- amorphous SiO2 bearing 4.1 OH groups per square nanometer, C atom (in C3H6O; bonded to O and 2 C, and to O of the surface) of reacted acetone (inserted into a surface Si-O bond), surface concentration Γ = 0.69 nm⁻²: r2SCAN ΔSCF on r2SCAN+rVV10 geometries (remark: its lab check passed, but had no case like this; one small patch, and a learned potential made the glass; the surface is metastable, as it has a lower form; other products may be lower) E_B(C 1s) (adsorbate-free surface E_vac = 0, calibrated to one experimental line) 294.38 eV